DFT results

formula & system & functional & result \\
\hline
gaseous Cr(CO)5(PMe3) & - & PBE0-D3(BJ) & shortest Cr-C distance (centre to ligand) 1.853 Å; longest Cr-C distance (centre to ligand) 1.873 Å; Cr-P distance (centre to ligand) 2.339 Å; intrinsic atomic orbital charge on the central Cr 0.26 e; Bader charge on the central Cr 1.09 e \\
gaseous Cr(CO)6⁻ & doublet, anion of: hexacarbonylchromium & ωB97X-D3(BJ) & shortest Cr-C distance (center to ligand) 1.831 Å; longest Cr-C distance (center to ligand) 2.260 Å; smallest C-Cr-C angle 83 degrees; largest C-Cr-C angle 176 degrees \\